- Mg6AlGa in P4/mmm, on the lattice of Mg6AlSn: DFT (PBEsol) DOS within ~0.2 eV of EF 0.435 states/eV per atom
- Heusler Co2MnSi in Fm-3m: r2SCAN+SOC DOS within ~0.2 eV of EF 0.279 states/eV per atom, largest single-site spin moment (m_max) 3.167 μB, maximum magnitude of the site-projected orbital moment 0.020 μB; vs expt.: ordered moment = 3.6 μB (L21, for Mn)
- InCu2Hf in Fm-3m: LDA+SOC DOS within ~0.2 eV of EF 0.322 states/eV per atom, average Fermi velocity 7.194 10⁵ m/s
- ordered PbGe0.5Sn0.5 in Pmm2, pressure: 4.5 GPa: optB88-vdW DOS within ~0.2 eV of EF 0.225 states/eV per atom
- V2TaTiGe2 in P4mm: MS-B86bl DOS within ~0.2 eV of EF 0.412 states/eV per atom
- Y4NO3 in Pm-3m: OFR2 DOS within ~0.2 eV of EF 0.279 states/eV per atom
- NbO in Pm-3m, -1% uniaxial strain along [111]: DFT (PBEsol) DOS within ~0.2 eV of EF 0.375 states/eV per atom, free-carrier plasma energy averaged over all directions 5.593 eV, ab-plane unscreened plasma frequency 5.591 eV, Drude ħω_p (c-axis component) 5.596 eV, orientationally averaged ρλ figure of merit 10.04 10⁻¹⁶ Ω m², product of resistivity and electron mean free path in the ab plane 10.00 10⁻¹⁶ Ω m²
- CuCdSb in F-43m: DFT (PBEsol) DOS within ~0.2 eV of EF 0.306 states/eV per atom, average Fermi velocity 8.727 10⁵ m/s, free-carrier plasma energy averaged over all directions 5.461 eV, orientationally averaged ρλ figure of merit 15.05 10⁻¹⁶ Ω m²
- ordered Sn0.5Ge0.5 in Imm2: r2SCAN+SOC DOS within ~0.2 eV of EF 0.020 states/eV per atom
- Sc2MoAl3 in R-3m: DFT (PBEsol) DOS within ~0.2 eV of EF 0.787 states/eV per atom, G_Hill 68.99 GPa, modulus of elasticity (Hill average) 171.6 GPa, C11 187.8 GPa, C12 60.56 GPa, C13 70.92 GPa
- Mn3Ga2Al in Cmmm, +1.5% shear strain between [010] and [001]: DFT-LDA DOS within ~0.2 eV of EF 0.549 states/eV per atom, spin polarisation near the Fermi level -29.64 %, largest single-site spin moment (m_max) 2.385 μB
- L12 AgCu3 in Pm-3m: HSE06 hybrid DFT DOS within ~0.2 eV of EF 0.225 states/eV per atom, G_Hill 42.48 GPa, modulus of elasticity (Hill average) 113.5 GPa, C11 145.8 GPa, C12 99.49 GPa, C44 63.69 GPa
- Hf3TiN3 in R3m: HSEsol DOS within ~0.2 eV of EF 0.544 states/eV per atom
- Ti4Al3 in P6/mmm, +4.5% shear strain between [1-100] and [0001]: r2SCAN meta-GGA DOS within ~0.2 eV of EF 0.547 states/eV per atom, total energy per atom referenced to zero strain 9.883 meV/atom, τ_shear 4.316 GPa
- AlIr2TaSr in I-4m2: DFT-LDA DOS within ~0.2 eV of EF 0.810 states/eV per atom
- InNi3Mg2 in R-3m: r2SCAN+rVV10 DOS within ~0.2 eV of EF 0.609 states/eV per atom
- W3TaCN3 in Pmm2: HSE06 hybrid DFT DOS within ~0.2 eV of EF 0.317 states/eV per atom
- InPt6Sc in P4/mmm: HSE06 hybrid DFT DOS within ~0.2 eV of EF 0.521 states/eV per atom
- Ta2MoPd in Fm-3m: DFT-LDA DOS within ~0.2 eV of EF 1.033 states/eV per atom, average Fermi velocity 3.740 10⁵ m/s, G_Hill 67.21 GPa, modulus of elasticity (Hill average) 185.0 GPa, C11 296.5 GPa, C12 224.6 GPa
- AlGa2InN2As2 in Pm: BEEF-vdW DOS within ~0.2 eV of EF 0.144 states/eV per atom
- TaFeCoSi in F-43m: BEEF-vdW DOS within ~0.2 eV of EF 0.243 states/eV per atom, average Fermi velocity 2.608 10⁵ m/s, spin polarisation near the Fermi level 96.89 %, G_Hill 82.38 GPa, modulus of elasticity (Hill average) 220.8 GPa, C11 306.6 GPa
- FeMn3Hf2 in R-3m, +2% strain along [0001], no Poisson relaxation: DFT (PBEsol) DOS within ~0.2 eV of EF 0.950 states/eV per atom, spin polarisation near the Fermi level 5.57 %, largest single-site spin moment (m_max) 1.558 μB, total energy per atom referenced to zero strain 5.622 meV/atom, uniaxial stress (+ tensile, − compressive) 6.482 GPa
- NiIr4 in R-3m, (0001) in-plane biaxial strain of -3%: HSE06 hybrid DFT DOS within ~0.2 eV of EF 0.714 states/eV per atom, total energy per atom referenced to zero strain 67.39 meV/atom, average of the two in-plane principal stresses (tension taken as positive) -29.10 GPa
- PbCd4S5 in I4/mmm: r2SCAN meta-GGA DOS within ~0.2 eV of EF 0.053 states/eV per atom